a threefold-coordinated Si atom (Si_3≡Si•) near the interface of Al-doped HfO2/SiO2 on Si(001) (interface 1 (SiO2 on the upper Si(001) face), 0.7 Å into the Si) was studied in DFT-r2SCAN (remark: one site in one model; shallow levels aren't counted), where its equilibrium trap charge state with E_F at E_v of Si equals 0.00 e and its defect charge state with the Fermi level at the Si conduction band edge equals -1 e.
a Si dangling bond (backed by two Si and one O) near the interface of SiO2 on Si(001) under 1.5% biaxial tension (d_int = 0.8 Å (in Si, from interface #2)) was studied in HISS (remark: one site in one model; shallow levels aren't counted), where its equilibrium trap charge state with E_F at E_v of Si equals 1 e and its defect charge state with the Fermi level at the Si conduction band edge equals 0.00 e.
a silicon vacancy close to the Si(001)/Si3N4 interface (Δz = 5.5 Å into Si from interface 2, site with coordination 4 (all Si)) was studied in DFT-HSE06 (remark: one site in one model; shallow levels aren't counted), where its equilibrium trap charge state with E_F at E_v of Si equals 0.00 e and its defect charge state with the Fermi level at the Si conduction band edge equals -1 e.
an O vacancy near the interface of Hf0.5Zr0.5O2/SiO2 on the (001) surface of Si (3.7 Å into the amorphous Hf0.5Zr0.5O2 from interface 3, the second interface of SiO2 with Hf0.5Zr0.5O2, at a site bonded to 2 Hf + 1 Zr) was studied in DFT-HSE06 (remark: one site in one model; shallow levels aren't counted; a lower structure may be missing), where its equilibrium trap charge state with E_F at E_v of Si equals 2 e and its defect charge state with the Fermi level at the Si conduction band edge equals 0.00 e.
a silicon vacancy close to the Si(001)/Si4O5N2 interface (Δz = 8.9 Å into Si from interface 2, site with coordination 4 (all Si)) was studied in HISS (remark: one site in one model; shallow levels aren't counted; a nearby site is lower; a lower state of another sort isn't counted; the defect moves or rebonds away from this site; a broken-symmetry spin state), where its equilibrium trap charge state with E_F at E_v of Si equals 2 e and its defect charge state with the Fermi level at the Si conduction band edge equals -2 e.